First-principles data

a (100)-oriented Cu3Pt4 surface (I4/mmm) (4.1 Å thick film) was studied in HISS, where its average DOS within approximately ±0.2 eV of the Fermi level equals 0.505 states/eV per atom.